DFT results

HSE06 with spin-orbit coupling where it matters, averaged at 300 K, over all directions predicts that monoclinic Ag1 Cd1 In1 Se3 (Cm, No. 8) has a HSE06 mean hole effective mass mh* of 0.53 m_0.

r²SCAN+rVV10 predicts that Ag8Cd4HfSi3Te8Se8 (C2) has a net magnetic moment μ of 0.0 μ_B/atom.

r2SCAN gives In4SeS5 (Imma) a calculated band gap Eg of 1.0 eV.

r2SCAN gives the (103) surface plane of tetragonal Co1 Mg3 Sc2 (P4/mmm, No. 123) a work function of 3.7 eV.

r²SCAN+rVV10 gives K2BaNb2O7 (I4/mmm) a ρ of 4.87 g cm⁻³, an energy relative to competing phases of -27 meV/atom and an E_coh per atom of 6.04 eV/atom.

the study of doping limits (r²SCAN+rVV10, against HSE06's band edges) gives Ta2PdS6 (C2/m) an n-type dopability limit below the conduction-band minimum (CBM) of -0.97 eV, a p-type doping limit above the VBM of -0.34 eV and a lower of the two doping limits, each measured into the gap from its band edge of -0.97 eV.

r2SCAN predicts that triclinic Mo8 O48 Sc15 Zr1 (P1, No. 1) has a ρ of 4.52 g cm⁻³, an energy relative to competing phases of 55 meV/atom and an E_coh per atom of 6.50 eV/atom.

r2SCAN gives L12 HfAl3 a V/N of 17 Å³/atom.

the study of doping limits (r²SCAN, against HSE06's band edges) gives tetragonal Ag1 Ga1 S4 Zn2 (I-42m, No. 121) an n-type dopability limit below the conduction-band minimum (CBM) of 0.83 eV and a p-type doping limit above the VBM of 0.63 eV.

r2SCAN predicts that hexagonal Mn6 Sm1 Sn6 (P6/mmm, No. 191) has a ΔE for the lowest-energy site swap of two unlike atoms of 1.38 eV.

r2SCAN predicts that orthorhombic Ge1 Hf1 (Cmcm, No. 63) has a bulk modulus B of 136 GPa.

r2SCAN gives Ba24ZrMo7O48 (P1) a bulk modulus B of 90 GPa.